Relaxed structures from a DFT study of SiHI2 adsorbed on Si-terminated Mo3Si(110) precovered with 17.0 O per nm²

They can include metastable forms and reference structures, such as a clean host or a free molecule. Learned potentials proposed many of the starting structures, and made any amorphous part.

A slab (HI2Mo48O23Si25), relaxed in rev-vdW-DF2 with the first 32 atoms held:
99
Lattice="11.9807 0 0 -3.9936 11.2955 0 0 0 25" pbc="T T F"
Si 5.99 0 6
Si 9.984 1.412 6
Si 1.997 2.824 6
Si 5.99 4.236 6
Si -1.997 5.648 6
Si 1.997 7.06 6
Si 5.99 8.472 6
Si -1.997 9.884 6
Mo 0.499 0.706 6.865
Mo 3.494 0.706 6.865
Mo -0.499 3.53 6.865
Mo 8.486 3.53 6.865
Mo 4.493 6.354 6.865
Mo 7.488 6.354 6.865
Mo 0.499 9.178 6.865
Mo 3.494 9.178 6.865
Mo 7.987 0.706 7.729
Mo 5.99 2.118 7.729
Mo 3.994 3.53 7.729
Mo 1.997 4.942 7.729
Mo 0 6.354 7.729
Mo -1.997 7.766 7.729
Mo 7.987 9.178 7.729
Mo 5.99 10.589 7.729
Mo 1.498 2.118 8.594
Mo 10.483 2.118 8.594
Mo 6.489 4.942 8.594
Mo 9.485 4.942 8.594
Mo 2.496 7.766 8.594
Mo 5.491 7.766 8.594
Mo -1.498 10.589 8.594
Mo 1.498 10.589 8.594
Si 4.028 1.388 9.426
Si -0.027 4.297 9.427
Si 3.96 5.614 9.438
Si 8.013 7.056 9.38
Si 7.953 11.242 9.352
Si 8.045 2.836 9.474
Si -0.003 8.529 9.496
Si 4.013 9.896 9.507
Mo 5.458 3.477 10.314
Mo 2.501 3.583 10.298
Mo 1.454 6.35 10.324
Mo 9.532 0.65 10.414
Mo 6.555 0.739 10.389
Mo -1.473 6.439 10.393
Mo -2.526 9.157 10.42
Mo 6.526 9.219 10.429
Mo -0.018 2.155 10.944
Mo 2.007 0.721 11.004
Mo 5.959 6.318 10.986
Mo 3.929 7.67 11.082
Mo 10.091 3.61 11.331
Mo 7.911 4.958 11.274
Mo 0.033 10.69 11.35
Mo 2.038 9.215 11.374
Mo 4.303 2.237 11.997
Mo 0.682 4.819 12.039
Mo 8.192 7.562 11.957
O 10.935 0.743 12.096
Mo 7.562 2.247 12.098
O -3.033 10.459 12.073
Mo 3.337 4.819 12.154
Mo -0.501 7.977 12.169
Mo 4.644 10.33 12.174
O 7.07 4.031 12.945
Si -1.751 5.96 13.041
Si 6.266 0.351 13.06
O 4.644 0.467 13.125
O 9.356 2.592 13.056
O 8.606 5.865 13.119
O 1.234 8.381 13.145
Si 1.022 2.237 13.239
O -1.055 4.497 13.186
Si 2.45 7.279 13.242
O -0.882 9.804 13.199
Mo 7.112 9.897 13.158
O 2.866 10.134 13.215
O 2.171 1.011 13.435
O 1.893 3.578 13.408
Si 10.359 1.406 13.543
O 4.556 3.715 13.54
O 1.793 5.825 13.497
Si 4.953 7.351 13.463
Si -2.199 10.684 13.539
O 8.055 8.338 13.647
O 5.549 8.889 13.702
O 7.011 1.514 13.911
O -1.09 7.166 13.899
O 5.651 11.287 13.959
Si 5.946 4.433 14.092
O 5.826 6.087 14.091
O -0.267 1.971 14.275
O 3.584 7.45 14.419
O -3.478 10.62 14.504
Si 6.485 3.732 16.267
I 8.916 3.396 16.486
I 5.155 1.748 16.839
H 6.125 4.795 17.247

A slab (HI2Mo48O23Si25), relaxed in rev-vdW-DF2 with the first 32 atoms held:
99
Lattice="11.9807 0 0 -3.9936 11.2955 0 0 0 25" pbc="T T F"
Si 5.99 0 6
Si 9.984 1.412 6
Si 1.997 2.824 6
Si 5.99 4.236 6
Si -1.997 5.648 6
Si 1.997 7.06 6
Si 5.99 8.472 6
Si -1.997 9.884 6
Mo 0.499 0.706 6.865
Mo 3.494 0.706 6.865
Mo -0.499 3.53 6.865
Mo 8.486 3.53 6.865
Mo 4.493 6.354 6.865
Mo 7.488 6.354 6.865
Mo 0.499 9.178 6.865
Mo 3.494 9.178 6.865
Mo 7.987 0.706 7.729
Mo 5.99 2.118 7.729
Mo 3.994 3.53 7.729
Mo 1.997 4.942 7.729
Mo 0 6.354 7.729
Mo -1.997 7.766 7.729
Mo 7.987 9.178 7.729
Mo 5.99 10.589 7.729
Mo 1.498 2.118 8.594
Mo 10.483 2.118 8.594
Mo 6.489 4.942 8.594
Mo 9.485 4.942 8.594
Mo 2.496 7.766 8.594
Mo 5.491 7.766 8.594
Mo -1.498 10.589 8.594
Mo 1.498 10.589 8.594
Si 7.956 11.255 9.346
Si 4.024 1.391 9.427
Si -0.011 4.316 9.444
Si 3.953 5.598 9.422
Si 8.017 7.057 9.374
Si 8.048 2.833 9.476
Si 0.014 8.521 9.496
Si 4.016 9.925 9.476
Mo 5.471 3.48 10.312
Mo 2.51 3.571 10.322
Mo 9.544 0.645 10.422
Mo 6.557 0.735 10.383
Mo -1.472 6.445 10.391
Mo 1.486 6.366 10.427
Mo -2.536 9.158 10.413
Mo 6.539 9.235 10.428
Mo 2.003 0.711 11.007
Mo 0.006 2.172 10.958
Mo 5.956 6.334 10.961
Mo 3.966 7.742 10.963
Mo 10.078 3.611 11.31
Mo 7.903 4.95 11.299
Mo 0.027 10.689 11.327
Mo 2.063 9.194 11.38
Mo 4.319 2.21 11.998
Mo 8.171 7.549 11.952
O 10.947 0.757 12.086
Mo 7.577 2.222 12.1
Mo 3.535 4.77 12.127
O -3.067 10.446 12.068
Mo 0.665 4.81 12.159
Mo -0.55 8.015 12.161
Mo 4.614 10.291 12.164
O 9.368 2.554 13.045
O 7.123 3.998 12.972
Si -1.789 5.978 13.026
Si 6.271 0.322 13.052
O 4.648 0.453 13.111
O 8.572 5.86 13.118
Si 2.019 6.893 13.095
O 1.247 8.348 13.117
O -1.138 4.492 13.167
O -0.904 9.826 13.191
Mo 7.038 9.824 13.169
O 2.85 10.102 13.23
Si 1.068 2.293 13.257
Si 5.075 7.152 13.337
O 1.985 3.622 13.448
O 2.151 1.009 13.457
Si 10.384 1.381 13.544
O 4.642 3.671 13.528
Si -2.243 10.685 13.529
O 7.881 8.237 13.674
O 5.388 8.773 13.675
O 7.018 1.484 13.904
O 1.051 5.843 13.851
O 3.489 6.869 13.851
O -1.249 7.264 13.862
O 5.665 11.254 13.956
Si 6.021 4.373 14.149
O -0.245 1.982 14.266
O 5.861 6.016 14.265
O -3.525 10.56 14.486
Si 6.543 3.559 16.29
I 8.963 3.146 16.503
I 5.147 1.601 16.8
H 6.219 4.591 17.313

A slab (Mo48O23Si24), relaxed in rev-vdW-DF2 with the first 32 atoms held:
95
Lattice="11.9807 0 0 -3.9936 11.2955 0 0 0 25" pbc="T T F"
Si 5.99 0 6
Si 9.984 1.412 6
Si 1.997 2.824 6
Si 5.99 4.236 6
Si -1.997 5.648 6
Si 1.997 7.06 6
Si 5.99 8.472 6
Si -1.997 9.884 6
Mo 0.499 0.706 6.865
Mo 3.494 0.706 6.865
Mo -0.499 3.53 6.865
Mo 8.486 3.53 6.865
Mo 4.493 6.354 6.865
Mo 7.488 6.354 6.865
Mo 0.499 9.178 6.865
Mo 3.494 9.178 6.865
Mo 7.987 0.706 7.729
Mo 5.99 2.118 7.729
Mo 3.994 3.53 7.729
Mo 1.997 4.942 7.729
Mo 0 6.354 7.729
Mo -1.997 7.766 7.729
Mo 7.987 9.178 7.729
Mo 5.99 10.589 7.729
Mo 1.498 2.118 8.594
Mo 10.483 2.118 8.594
Mo 6.489 4.942 8.594
Mo 9.485 4.942 8.594
Mo 2.496 7.766 8.594
Mo 5.491 7.766 8.594
Mo -1.498 10.589 8.594
Mo 1.498 10.589 8.594
Si 4.031 1.388 9.428
Si -0.03 4.297 9.427
Si 3.963 5.615 9.439
Si 8.011 7.058 9.38
Si 7.952 11.241 9.352
Si 8.044 2.834 9.473
Si -0.003 8.527 9.493
Si 4.011 9.895 9.506
Mo 5.458 3.478 10.319
Mo 2.5 3.584 10.3
Mo 1.454 6.347 10.32
Mo 6.563 0.742 10.391
Mo 9.528 0.652 10.416
Mo -1.471 6.439 10.389
Mo -2.53 9.155 10.42
Mo 6.518 9.216 10.432
Mo -0.019 2.156 10.944
Mo 2.005 0.721 11.001
Mo 5.954 6.324 10.994
Mo 3.924 7.668 11.084
Mo 7.928 4.965 11.226
Mo 10.087 3.611 11.341
Mo 0.029 10.677 11.341
Mo 2.036 9.214 11.372
Mo 4.291 2.224 11.993
Mo 0.675 4.818 12.037
Mo 8.188 7.559 11.96
O 10.934 0.743 12.086
Mo 7.574 2.254 12.115
O -3.036 10.458 12.075
Mo 3.316 4.826 12.159
Mo -0.496 7.981 12.166
Mo 4.657 10.325 12.177
O 7.061 4.028 12.93
Si 6.266 0.354 13.038
Si -1.749 5.965 13.032
O 4.643 0.461 13.115
O 9.358 2.592 13.093
O 8.611 5.856 13.104
O 1.238 8.385 13.149
Si 1.023 2.237 13.238
O -1.058 4.5 13.185
Si 2.455 7.285 13.245
O -0.882 9.802 13.197
Mo 7.119 9.878 13.186
O 2.871 10.14 13.21
O 2.173 1.011 13.435
O 1.884 3.583 13.413
Si 10.37 1.397 13.534
O 4.547 3.681 13.531
O 1.792 5.83 13.488
Si 4.952 7.346 13.466
Si -2.196 10.684 13.536
O 8.064 8.324 13.662
O 5.551 8.884 13.713
O 6.99 1.528 13.906
O -1.086 7.166 13.894
O 5.659 11.285 13.961
Si 5.933 4.415 14.083
O 5.84 6.072 14.072
O -0.262 1.962 14.273
O 3.587 7.441 14.426
O -3.473 10.615 14.507
